Crystal; Symmetry; System; Theory; Remark; Result
TaLuO4; I-4m2; -; r2SCAN; -; orientationally averaged effective hole mass (harmonic average) 2.857 m0
GaB4N5; R3m; under biaxial strain of +2% in the (10-10) plane, other dimensions fixed; GFN1-xTB (tight binding); -; "orientationally averaged effective hole mass (harmonic average) 2.863 m0; strain energy 12.18 meV atom⁻¹; average in-plane stress (σxx + σyy)/2 (tensile > 0) 13.25 GPa"
Ge2N2O; Cmc21; +2% biaxial strain in the (001) plane; PBE; doubtful; orientationally averaged effective hole mass (harmonic average) 1.593 m0
Ga4TeSe3; P3m1; +1.5% uniaxial deformation along [1-100], cell otherwise fixed; PBE+D4; doubtful: the gap is so narrow that the bands may be inverted; orientationally averaged effective hole mass (harmonic average) 0.114 m0
Ga6In2Se5S3; P3m1; -; LDA; -; orientationally averaged effective hole mass (harmonic average) 0.203 m0
ZnCd2Cl6; P-3m1; +1.5% [11-20] uniaxial strain; PBE+D3(BJ); doubtful; orientationally averaged effective hole mass (harmonic average) 1.780 m0
ScSbTe3; P3m1; -; LDA; -; orientationally averaged effective hole mass (harmonic average) 0.680 m0
Sn3GeO8; P2/m; -; PBE; -; orientationally averaged effective hole mass (harmonic average) 1.523 m0